First-principles data

| formula | symmetry | method | B<sub>0</sub> [GPa] | experimental value |
|---|---|---|---|---|
| CdHg<sub>2</sub>MgGe<sub>2</sub>Si<sub>2</sub>P<sub>8</sub> | P-4 | r2SCAN meta-GGA | 78 | - |
| Cd<sub>2</sub>Ge<sub>2</sub>AsP<sub>3</sub> | C2 | r2SCAN meta-GGA | 70 | - |
| germanium monosulfide | Pm | r²SCAN+rVV10 | 33 | GeS (alpha-SnS type, Pnma): bulk modulus = 40.7 GPa |
| MgSiO3 | Pbcn | r2SCAN meta-GGA | 116 | bulk modulus = 112 GPa (protoenstatite) |